Within PBEsol, CdCo₄Fe₂Si (space group R3̄m, rhombohedral) (in the Fe₂Co₄ZnSi lattice) is found to have a mean distance to the nearest neighbour of 2.303 Å and a mean distance from the Cd site to its 14 nearest neighbours of 2.616 Å.
Within PBEsol, PdCo₂Fe₃ (space group P4/mmm, tetragonal) (in the Fe₃Co₂Ni lattice) is found to have a mean distance to the nearest neighbour of 2.391 Å and a mean distance from the Pd site to its 14 nearest neighbours of 2.658 Å.
ordered ZnS₀.₄Te₀.₆ (space group R3m, rhombohedral) (under uniaxial strain of -2.25% in the [11̄00] direction, other dimensions fixed) was studied in PBEsol, where its mean distance to the nearest neighbour equals 2.421 Å, its shortest distance from Zn to its first shell of neighbours equals 2.301 Å and its longest distance from Zn to its first shell of neighbours equals 2.614 Å.
ordered PtSi₀.₂₅Ge₀.₇₅ (space group Pm, monoclinic) (ε_biax = +3% in the (100) plane, all other strains zero) was studied in r²SCAN, where its mean distance to the nearest neighbour equals 2.474 Å, its shortest distance from Pt to its first shell of neighbours equals 2.390 Å and its longest distance from Pt to its first shell of neighbours equals 3.210 Å.
Within PBE, ScLa₃O₆ (space group P3m1, trigonal) (in the La₃YO₆ lattice) is found to have a mean distance to the nearest neighbour of 2.329 Å and a mean distance from the Sc site to its 4 nearest neighbours of 2.195 Å.
Mn₃W₃B₄ (space group Amm2, orthorhombic) (under uniaxial strain of +3% in the [001] direction, other dimensions fixed) was studied in PBEsol, where its mean distance to the nearest neighbour equals 2.117 Å, its shortest distance from W to its first shell of neighbours equals 2.306 Å and its longest distance from W to its first shell of neighbours equals 2.346 Å.
Ti3N2O3 (space group Cmcm) (on the lattice of Zr3N2O3) was studied in PBEsol, where its mean distance to the nearest neighbour equals 1.912 Å and its mean distance from the Ti site to its 6 nearest neighbours equals 2.141 Å.
Within PBE, AlIn₂P₂Sb (space group I4̄m2, tetragonal) (ε_biax = +1.5% in the (001) plane, all other strains zero) is found to have a mean distance to the nearest neighbour of 2.582 Å, a shortest distance from Al to its first shell of neighbours of 2.477 Å and a longest distance from Al to its first shell of neighbours of 2.477 Å.